We ran r2SCAN on CuHgF7 in C2/c and found that its density is 4.68 g/cm³, its energy above competing phases is 92 meV/atom and its cohesive energy is 2.41 eV/atom.

When zinc-blende PdC is calculated with r2SCAN+rVV10, the density is 7.73 g/cm³, the energy above competing phases is 1226 meV/atom, the cohesive energy is 4.85 eV/atom and the states at Fermi level is 0.45 per eV per atom.

We ran r2SCAN on SnRu7O16 in #65 and found that its density is 6.98 g/cm³, its energy above competing phases is 23 meV/atom, its cohesive energy is 5.12 eV/atom and its states at Fermi level is 0.35 per eV per atom.

When SnIr2O6 in #65 is calculated with r2SCAN+rVV10, the density is 10.01 g/cm³, the energy above competing phases is 46 meV/atom, the cohesive energy is 5.24 eV/atom and the states at Fermi level is 0.29 per eV per atom.